With PBEsol, we obtain for Sc2Se in P6_3mc a calculated band gap of 0.0 eV.
With DSH, we obtain for ordered Ba0.5Ca0.5O in P4/mmm a calculated band gap of 4.9 eV.
With r2SCAN, we obtain for Rb2AuH5 in I4mm ((001) plane strained biaxially by +2.4%) a mean atomic volume of 20 A^3/atom.
With PBEsol, we obtain for KPtO6I in P312 a me* of 1.23 m0.
With HSE06, we obtain for WMo2O8 in P-3m1 a DOS within ~0.4 eV of EF of 0.215 states/eV per atom.
With r²SCAN+D3(BJ), we obtain for Sr2CN2F2 in P-3m1 a mean atomic volume of 17 A^3/atom.
Calculations on Ti4CO in P2/m (on the lattice of Zr4CO) with HSE06 yield a softest optical mode frequency at q = 0 (negative if unstable) of 69.98 1/cm.
Calculations on NbVO5 in Ama2 with LDA (remark: doubtful: it includes the strain energy of another functional's geometry) yield a formation energy referenced to the Cc phases of V2O5 and Nb2O5 of -29.45 meV per atom.